Calculations on one NO molecule in amorphous-phase SiO₂ (single-cell bottleneck, ring: 9 Si + 9 O, centre to nearest atom of unperturbed glass: 2.25 Å, shortest contact: O–O 2.51 Å) with PBE0-D3(BJ) on r2SCAN+rVV10 geometries (remark: not checked against measurements; a learned potential made the glass; the search can miss sites where the gas takes an electron or reacts) yield a barrier to permeation (highest point of the easiest path through the glass, relative to the free gas) of 0.77 eV and a barrier to diffusion (highest point of the easiest path through the glass, relative to the lowest site) of 1.05 eV. With r2SCAN+rVV10, we obtain for one Ar atom in Si₂₇C₁₈O₄₅H₅₄ model of organosilicate glass (SiCOH) with a methyl-to-silicon ratio of 2:3 (bottleneck geometry for a single cell: centre to nearest atom of the empty glass 1.14 Å, shortest guest–glass separation Ar···H 2.66 Å) (remark: not checked against measurements; the glass is a bond-switching model) a barrier to permeation (highest point of the easiest path through the glass, relative to the free gas) of 0.63 eV, a barrier to diffusion (highest point of the easiest path through the glass, relative to the lowest site) of 0.80 eV and a zero-point correction to the barrier to permeation of 0.02 eV.